Task: estimate the LDA result for orthorhombic Ir2NbVO8 (space group Pmmm, #47).
Answer: electronic DOS in a window of about ±0.4 eV centered on the Fermi energy 0.437 states/eV per atom, electron spin polarization in an energy window around EF 23.88 % and max. atomic spin moment ms 0.738 μ_B

Q: What does PBE+D3(BJ) give for a Cl_S center in hexagonal MoVS2Se2 (space group P-6m2, #187) (1 in 8) (remark: doubtful)?
A: The electronic DOS in a window of about ±0.4 eV centered on the Fermi energy is 0.400 states/eV per atom.

Task: estimate the PBE result for orthorhombic ZrTa2C3 (space group Pmmn, #59) (remark: doubtful).
Answer: electronic DOS in a window of about ±0.4 eV centered on the Fermi energy 0.286 states/eV per atom

Q: What does r2SCAN give for a Se_N center in tetragonal Ca4In2N (space group I4_1/amd, #141) (1 in 4)?
A: The electronic DOS in a window of about ±0.4 eV centered on the Fermi energy is 0.241 states/eV per atom.

Q: What does PBEsol give for a neutral Vac_P center in hexagonal SrCuP (space group P6_3/mmc, #194) (24-atom cell)?
A: The electronic DOS in a window of about ±0.4 eV centered on the Fermi energy is 0.265 states/eV per atom.

Task: estimate the GFN1-xTB (tight binding) result for Si7C (space group Cm).
Answer: electronic DOS in a window of about ±0.4 eV centered on the Fermi energy 0.116 states/eV per atom and ΔH_mix from the C2/m end members Si and C 144.9 meV per atom

Q: What does PBE give for orthorhombic Ti2HgSn (space group Pmmm, #47)?
A: The electronic DOS in a window of about ±0.4 eV centered on the Fermi energy is 0.822 states/eV per atom.

Q: What does r2SCAN give for In substituting for Au in beta-Ti3Au (space group Pm-3n) (1 in 8)?
A: The electronic DOS in a window of about ±0.4 eV centered on the Fermi energy is 0.977 states/eV per atom.